Calculated properties

Q: What does rev-vdW-DF2 give for MeSH adsorbed on W(110), with half a layer of O in threefold hollows (2×1) (coverage 0.88 per nm², intact) (remark: not checked against measurements; at best metastable, as a reacted form is lower in r2SCAN+rVV10)?
A: The adsorption energy (negative if bound) is -1.01 eV.

Q: What does r2SCAN+rVV10//rev-vdW-DF2 give for CH3CCH on the (111) surface of iridium (remark: the same calculation in rev-vdW-DF2 missed its lab check)?
A: The adsorption energy (negative if bound) is -3.38 eV and the formation energy (against CH4(g) and H2(g)) is 1.92 eV.